Computed values

Q: What does PET-MAD-S 1.6 (machine-learned potential) give for Cs$_{4}$InF$_{5}$ in No. 79?
A: The minimum optical phonon frequency ω$_{min}$ at the Γ point (imaginary modes negative) is -86.25 cm⁻¹.

Q: What does BEEF-vdW give for LaNaOTe in No. 129 (on the lattice of LaNaOSe)?
A: The minimum optical phonon frequency ω$_{min}$ at the Γ point (imaginary modes negative) is 82.27 cm⁻¹.